At the optB88-vdW level, CaCd2 [P6/mmm, no. 191] shows a ΔHf of -0.4 eV per atom. At the DFT (PBE) level, Pb4SSeTe2 [C2/m, no. 12] shows a ΔHf of -0.5 eV per atom. According to SevenNet-0 (machine-learned potential), anti-CdI2-type dititanium oxide has a ΔHf of -1.9 eV per atom. According to SevenNet-0 (machine-learned potential), Co4InP [P-6m2, no. 187] has a ΔHf of 0.0 eV per atom. At the DFT (PBEsol) level, ZrTi3Si4 [Pmm2, no. 25] shows a ΔHf of -0.6 eV per atom. According to PET-OMAD-S (machine-learned potential), Sn2Si3Ge5 [Cm, no. 8] has a ΔHf of 0.1 eV per atom. At the DFT (r2SCAN) level, tin monoxide [F-43m, no. 216] (remark: doubtful: it includes the strain energy of another functional's geometry) shows a ΔHf of -0.8 eV per atom. Experiment gives SnO (P4/nmm) a formation enthalpy of -280.7 kJ/mol, or -1.455 eV/atom (298 K). At the PBE+D3(BJ) level, Sb5AsSe3Te3 [P3m1, no. 156] shows a ΔHf of -0.1 eV per atom. According to SevenNet-l3i5 (machine-learned potential), Zr3Co3Ge2Si [P-6] has a ΔHf of -0.7 eV per atom. At the DFT (r2SCAN) level, scandium tantalate [P-4m2, no. 115] shows a ΔHf of -3.3 eV per atom. According to PBE+rVV10L, PtNi3Si4 [Pmc2_1, no. 26] (remark: doubtful: it includes the strain energy of another functional's geometry) has a ΔHf of -0.6 eV per atom. According to DFT (PBE), Si2CGe [R3m, no. 160] has a ΔHf of 0.4 eV per atom. According to DFT (r2SCAN), Mg2Zn2SeTe3 [Fmm2, no. 42] has a ΔHf of -0.9 eV per atom. According to DFT (PBE), Pb2GeS2Se [P3m1, no. 156] has a ΔHf of -0.4 eV per atom. According to PET-OMAD-S+D3(BJ) (machine-learned potential), CuAlCl2Br2 [Cm, no. 8] has a ΔHf of -1.1 eV per atom. At the DFT (PBE) level, Pr2V3Cu9P7 [Pm, no. 6] shows a ΔHf of -0.5 eV per atom.